Computed values

formula	space group	case	method	remark	result
rhombohedral sodium barium antimonide Na4BaSb2	R-3m	-	MVS	-	CBM effective mass 0.43 m₀
rhombohedral ordered Sr0.5Ca0.5Br	R-3m	+3% uniaxial strain along [1-100], other dimensions held	PET-OMat-S (machine-learned potential)	without LO-TO splitting	highest phonon wavenumber at q = 0 (without LO–TO splitting) 148 cm⁻¹
Mo2Ge3	I4/mmm	-	r²SCAN	-	volume per atom 15 A^3/atom
tetragonal intermetallic Nb6Mn4CoPd	I4/mmm	-	r²SCAN	without LO-TO splitting	highest phonon wavenumber at q = 0 (without LO–TO splitting) 259 cm⁻¹